With PBE0, we obtain for tetragonal BiSbNb2O8 (I-4, no. 82) (remark: doubtful: it includes the strain energy of another functional's geometry) an energy of mixing from BiNbO4 and SbNbO4 in the I41/a structure of 2.105 meV/atom.